Within B3LYP-D4/C-PCM with no outer waters, La(C$_{2}$H$_{4}$O$_{7}$P$_{2}$)(H$_{2}$O)$_{5}$⁻ (aq) (distorted dodecahedral, singlet, ligand bound by 3 phosphoryl O, protonated at alcohol O; ligand, in any protonation state: 1-hydroxyethane-1,1-diphosphonate) is found to have a shortest bond length from La to the ligand's phosphoryl O of 2.479 Å, a longest bond length from La to the ligand's phosphoryl O of 2.617 Å, a distance from La to the nearest coordinated water oxygen of 2.634 angstrom and a longest La–O(H2O) bond of 2.701 angstrom.